compound & space group & system & method & workfunction [eV] \\
\hline
orthorhombic Sr$_4$(CN$_2$)N$_2$ & Pnma & (001) facet & r2SCAN & 2.1 \\
NaTl-type LiZn & - & (111) facet & PBEsol & 2.9 \\
C14 Laves phase ZrRu$_2$ & - & (21$\bar{3}$0) facet & r2SCAN & 4.0 \\
MnFe4Ga & P-1 & (11-1) surface & r2SCAN & 4.2 \\
La5As4Te & Immm & (105) surface & r2SCAN+rVV10 & 3.1 \\
orthorhombic IrZnIn & Pmmm & (010) facet & r2SCAN & 4.0 \\
hexagonal Ta$_2$Ni$_3$Ge & P6$_3$/mmc & (10$\bar{1}$0) facet & r2SCAN & 4.8 \\
hexagonal BaAl$_5$ & P6/mmm & (10$\bar{1}$0) facet & PBEsol & 2.9 \\